Simulation summary

compound & symmetry & functional & result & measured \\
\hline
tetragonal Ba4In2Te2S5 & P4/mbm & r2SCAN+rVV10 & crystallographic density Dx 5.13 g/cm3; energy relative to the most stable decomposition products -26 meV per atom; atomisation energy per atom 4.46 eV per atom & - \\
Lu2Si2O7 & P-1 & DFT-r2SCAN & crystallographic density Dx 6.78 g/cm3; atomisation energy per atom 6.90 eV per atom & Lu2Si2O7 (thortveitite type, monoclinic, C2/m): density 6.23 g/cm³ \\
tetragonal Ag2ZnBe3Al2Te8 & P-4 & r2SCAN+rVV10 & crystallographic density Dx 5.37 g/cm3; energy relative to the most stable decomposition products 25 meV per atom; atomisation energy per atom 3.36 eV per atom & - \\
cubic silver(I) tellurate (Ag2TeO4) & Fd-3m & DFT-r2SCAN & crystallographic density Dx 6.55 g/cm3; energy relative to the most stable decomposition products 110 meV per atom; atomisation energy per atom 3.34 eV per atom; electronic density of states at the Fermi level N(EF) 0.02 per eV per atom & - \\
hexagonal Th5Si4 & P6/mmm & DFT-r2SCAN & crystallographic density Dx 9.46 g/cm3; energy relative to the most stable decomposition products 0 meV per atom; atomisation energy per atom 6.07 eV per atom; electronic density of states at the Fermi level N(EF) 0.65 per eV per atom & - \\
rhombohedral Ga5Al3SiO14 & R3 & DFT-r2SCAN & crystallographic density Dx 5.01 g/cm3; energy relative to the most stable decomposition products 57 meV per atom; atomisation energy per atom 5.57 eV per atom & - \\
rhombohedral KYMgCdSe2S2 & R3m & DFT-r2SCAN & crystallographic density Dx 3.78 g/cm3; energy relative to the most stable decomposition products 29 meV per atom; atomisation energy per atom 3.98 eV per atom & - \\
tetragonal Bi2ZnO4 & P4_2/mbc & DFT-r2SCAN & crystallographic density Dx 8.03 g/cm3; energy relative to the most stable decomposition products 49 meV per atom; atomisation energy per atom 3.82 eV per atom & - \\
trigonal YHf2N3 & P-3m1 & DFT-r2SCAN & crystallographic density Dx 10.87 g/cm3; atomisation energy per atom 7.14 eV per atom; electronic density of states at the Fermi level N(EF) 0.24 per eV per atom & - \\
orthorhombic SrNdGaO4 & Pna2_1 & DFT-r2SCAN & crystallographic density Dx 6.59 g/cm3; energy relative to the most stable decomposition products 14 meV per atom & - \\
tetragonal PbMoSbO4 & P4_2/m & r2SCAN+U+rVV10 & crystallographic density Dx 7.00 g/cm3; energy relative to the most stable decomposition products -22 meV per atom & - \\
orthorhombic tin(IV) oxide (SnO2) & Pbca & r2SCAN+rVV10 & crystallographic density Dx 6.66 g/cm3; atomisation energy per atom 4.94 eV per atom & SnO2 (P42/mnm): cohesive energy 4.76 eV per atom (heats of formation); SnO2 (cassiterite, P42/mnm): density 7.02 g/cm³ \\
monoclinic ScCo7Ga16 & C2/m & DFT-r2SCAN & crystallographic density Dx 6.98 g/cm3; atomisation energy per atom 3.61 eV per atom; electronic density of states at the Fermi level N(EF) 0.314 per eV per atom & - \\
Yb3IrC4 & C2/m & r2SCAN+rVV10 & crystallographic density Dx 10.46 g/cm3; energy relative to the most stable decomposition products 28 meV per atom; atomisation energy per atom 6.04 eV per atom; electronic density of states at the Fermi level N(EF) 0.53 per eV per atom & - \\
orthorhombic Mo2Re2O13 & Cmc2_1 & r2SCAN+U+rVV10 & crystallographic density Dx 5.81 g/cm3; energy relative to the most stable decomposition products 70 meV per atom; electronic density of states at the Fermi level N(EF) 0.15 per eV per atom & - \\
Cu2GaBi2 & I4/mmm & DFT-r2SCAN & crystallographic density Dx 9.57 g/cm3; atomisation energy per atom 2.87 eV per atom; electronic density of states at the Fermi level N(EF) 0.311 per eV per atom & - \\
monazite-type lanthanum orthovanadate & - & DFT-r2SCAN & crystallographic density Dx 5.04 g/cm3; energy relative to the most stable decomposition products 10 meV per atom; atomisation energy per atom 6.60 eV per atom & - \\
rhombohedral CeSmN2 & R-3m & DFT-r2SCAN & crystallographic density Dx 8.17 g/cm3; energy relative to the most stable decomposition products -2 meV per atom; electronic density of states at the Fermi level N(EF) 0.52 per eV per atom & - \\
TaNbSnC & P63/mmc & DFT-r2SCAN & crystallographic density Dx 10.33 g/cm3; energy relative to the most stable decomposition products 67 meV per atom; atomisation energy per atom 6.72 eV per atom; electronic density of states at the Fermi level N(EF) 0.46 per eV per atom & - \\
hP16-WB3 & P63/mmc & DFT-r2SCAN & crystallographic density Dx 9.81 g/cm3; energy relative to the most stable decomposition products 11 meV per atom; atomisation energy per atom 6.94 eV per atom; electronic density of states at the Fermi level N(EF) 0.06 per eV per atom & - \\
hexagonal Th3MnSi5 & P-62m & DFT-r2SCAN & crystallographic density Dx 7.97 g/cm3; energy relative to the most stable decomposition products 41 meV per atom; atomisation energy per atom 5.56 eV per atom; electronic density of states at the Fermi level N(EF) 0.65 per eV per atom & - \\
Al2O3 & R-3 & DFT-r2SCAN & crystallographic density Dx 3.41 g/cm3; energy relative to the most stable decomposition products 190 meV per atom; atomisation energy per atom 6.26 eV per atom & Al2O3 (phase not stated): density 3.986 g/cm³ (X-ray), cohesive energy 3060 kJ/mol (enthalpy of atomization) \\
monoclinic Ni8O7 & P2_1/m & DFT-r2SCAN & crystallographic density Dx 6.99 g/cm3; energy relative to the most stable decomposition products 47 meV per atom; atomisation energy per atom 4.85 eV per atom; electronic density of states at the Fermi level N(EF) 0.08 per eV per atom & - \\
trigonal NiPt4Cu & P3m1 & DFT-r2SCAN & crystallographic density Dx 17.66 g/cm3; energy relative to the most stable decomposition products 34 meV per atom; atomisation energy per atom 5.32 eV per atom; electronic density of states at the Fermi level N(EF) 0.75 per eV per atom & - \\